Simulation summary

Formula; Space group; Case; Functional; Calculated band gap [eV]
L10 IrV; P4/mmm; (101) surface plane, 4.4-Å-thick slab; r²SCAN+D3(BJ)-ATM; 0.00
intermetallic Ru2CuAl3; P4/mmm; -; HSE; 0.00